DFT results

When Sb substituting for Te in YSiTe3 (P-31m) (1 in 18) is calculated with DD-r2SCANH (remark: doubtful), the theoretical largest spacing between adjacent energy levels near the Fermi level is 0.894 eV. We ran r2SCAN meta-GGA on a lead-on-platinum substitution (Pb(Pt)) in tetragonal diplatinum silicide (on 1 of 16 sublattice sites) and found that its average DOS within approximately ±0.4 eV of the Fermi level is 0.337 states/eV per atom.